Compound; Symmetry; Functional; Result
CrK₃Rh₂Se₆; C2/m; DFT (r2SCAN); mean atomic volume 23.1 Å³ per atom
Co₂CuLa₂; Immm; DFT (r2SCAN); mean atomic volume 19.9 Å³ per atom
LaAgGe2S6; C2/c; DFT (r2SCAN); "number of electrons in occupied 4d states per Ag atom 9.8; occupied Ag 4d band center relative to the valence band maximum -2.92 eV; number of electrons in occupied 5d states per La atom 1.7; number of electrons in occupied 4f states per La atom 0.2; occupied La 4f band center relative to the valence band maximum -1.45 eV; number of electrons in occupied 4s states per Ge atom 1.2"
CaRh₃Sn₆; Cmcm; DFT (r2SCAN); resistivity–mean free path product along the worst axis 90.6 ×10⁻¹⁶ Ω m²
Li2CN2; I4/mmm; DFT (r2SCAN); "∂Eg/∂p 30.2 meV/GPa; calculated slope of Eg versus the natural logarithm of volume -1.46 eV; calculated slope of the minimum direct gap vs. ln(V/V0) -1.46 eV; bulk modulus B 48.3 GPa"
C₁₂H₃₀IKN₆O₆; R3̄; r2SCAN+rVV10; "energy above the ground-state hull 141 meV per atom; cohesive energy (E_coh) 4.19 eV atom⁻¹; ρ_calc 1.68 g cm⁻³; energy of formation including the spin-orbit interaction -0.425 eV atom⁻¹"
BaCa₂Ga; Cmcm; DFT (r2SCAN); bulk modulus B 21 GPa
Cl₆CsLiTi; P312; r2SCAN+rVV10; maximum chlorine nuclear quadrupole resonance (NQR) frequency 8.46 MHz
Rb4OF2; Pbam; r2SCAN+rVV10; "energy above the ground-state hull 15 meV per atom; cohesive energy (E_coh) 3.27 eV atom⁻¹; ρ_calc 3.97 g cm⁻³"
ordered CsMg₀.₅Cd₀.₅Br₃; R3̄m; r2SCAN + spin-orbit coupling; "spin splitting of the valence band 0.00 meV; linear spin-splitting coefficient for holes 0.00 eV Å; spin-orbit-induced spin splitting in the conduction band 0.00 meV; conduction-band spin-splitting constant α 0.00 eV Å"
Ag₅Al₇La; Imm2; DFT (r2SCAN); "plasma frequency ωp 4.67 eV; root-mean-square Fermi velocity 7.78 ×10⁵ m/s; λ × ρ0 18.1 ×10⁻¹⁶ Ω m²; minimum plasma frequency 4.24 eV; maximum plasma frequency 5.19 eV; ρλ product along the best axis 14.9 ×10⁻¹⁶ Ω m²"
CaGaIn₂Pd₄; R3̄m; DFT (r2SCAN); "modulus of rigidity 23.5 GPa; Young's modulus 63.2 GPa; Poisson's ratio 0.35; ρ_calc 8.81 g cm⁻³; bulk modulus B 45.2 GPa; universal anisotropy index (5G_V/GR + KV/KR − 6) 3.1"
AsNiTi; Pnma; DFT (r2SCAN); resistivity–mean free path product along the worst axis 30.0 ×10⁻¹⁶ Ω m²
As₂NaO₇Y; C2; DFT (r2SCAN); "mh* (∥ b) 3.0 m0; hole mass 22° off the ab-plane normal 4.7 m0; effective mass of holes at an angle of 9° to [101̄] 8.6 m0"
Al₆Pd₅Rh; Cmmm; DFT (r2SCAN); "ε″ (interband, 3 eV) 6.5; ε″ (interband, 5 eV) 5.2"
Al₁₀Fe₂Hf; Cmcm; DFT (r2SCAN); "number of electrons in occupied 5d states per Hf atom 3.2; hafnium 5d band centre (filled states only, Fermi level at zero) -2.49 eV; number of electrons in occupied 3d states per Fe atom 7.2; iron 3d band centre (filled states only, Fermi level at zero) -1.69 eV; number of electrons in occupied 3p states per Al atom 2.2; aluminum 3p band centre (filled states only, Fermi level at zero) -4.31 eV"